With DFT-LDA, we obtain for CdZn$_2$Zr in P4/mmm (at the lattice parameters of MgZrZn$_2$) a density of states within about 0.2 eV of the Fermi level of 0.438 states/eV per atom and a mean Fermi velocity of 6.057 10⁵ m/s.

With rMS-RPBEl, we obtain for AgHgPS$_4$ in Pc (remark: doubtful: it includes the strain energy of another functional's geometry) a formation energy of -0.1 eV per atom.

Calculations on Sn2GeSi5 in P3m1 (-1.6% biaxial strain in the (0001) plane) with r²SCAN yield a lattice constant a of 3.987 Å, a lattice constant c of 13.51 Å, a density of 4.022 g/cm³, a mean distance to the nearest neighbour of 2.440 Å, a shortest distance from Ge to its first shell of neighbours of 2.405 Å and a longest distance from Ge to its first shell of neighbours of 2.434 Å.

Calculations on Br$_3$ClH$_3$I$_2$Li$_3$ in Cm with r²SCAN yield a lattice constant a of 7.278 Å, a lattice constant b of 12.76 Å, a lattice constant c of 7.560 Å, a density of 2.954 g/cm³, a mean distance to the nearest neighbour of 2.000 Å and a β of the conventional cell of 117.7 °.

Calculations on AgMnO$_2$ in P2/c with GGA-PBEsol yield a density of 6.828 g/cm³, a mean distance to the nearest neighbour of 2.009 Å, a lattice constant a of 2.832 Å, a lattice constant b of 8.995 Å, a lattice constant c of 4.670 Å and a β of the conventional cell of 127.2 °.

With r2SCAN+D3(BJ), we obtain for S$_4$Se$_4$TaTi$_3$ in P3m1 a density of states within about 0.4 eV of the Fermi level of 0.488 states/eV per atom, a shear modulus (Hill average) of 21.61 GPa, a Young's modulus (Hill average) of 55.70 GPa, an elastic constant C11 of 155.7 GPa, an elastic constant C12 of 51.39 GPa and an elastic constant C13 of 13.78 GPa.

Calculations on Cd$_7$S$_2$Se$_3$Te$_2$ in R3m with AK13 yield a theoretical band gap of 1.4 eV.

With GGA-PBEsol, we obtain for ZnTe (zinc telluride) in R3m a lowest optical phonon at the zone centre (negative if imaginary) of 33.90 cm⁻¹.